Al6Zn2Sc3Hf (space group #160) was studied in PET-OMAD-S (machine-learned potential), where its compression modulus equals 92 GPa.

Cu2O3 (space group #43) was studied in HISS, where its calculated smallest direct gap equals 2.337 eV.

A tin atom occupying a tantalum lattice site in TaBiBa2O6 (space group #148) (1/4 substitution) was studied in DFT-r2SCAN, where its unit cell dimension a equals 6.079 Å, its lattice constant c equals 14.73 Å, its average nearest-neighbor distance at the 6-coordinate dopant site equals 2.066 Å and its ΔV_atom/V_atom equals -0.403 %.

Within DFT (LDA), ZnCu2SiS2Se2 (space group #42) is found to have a calculated maximum bandgap in the neighbourhood of the Fermi energy of 0.657 eV and a calculated electronic gap between occupied and empty levels of 0.657 eV.

A neutral Sn vacancy in SnSi11 (space group C222) (48-atom cell, Si-rich) was studied in PET-OMat-S (machine-learned potential), where its E_f equals 3.73 eV.

Within HISS, an isolated sheet of C3NH5Br (space group #2) (1 monolayer) is found to have a calculated energy gap of 5.46 eV.

A neutral gallium vacancy defect in GaNiLa2O6 (space group #12) (vs. pure elements, 40 atoms/cell) was studied in DFT-PBEsol, where its E_f equals 3.93 eV.

Within PET-MAD-S 1.6 (machine-learned potential), a neutral Au-on-Zr antisite (14-fold site) in Zr4PdAu (space group P4/mmm) (24-atom cell, from the pure elements) is found to have an E_f of 0.18 eV.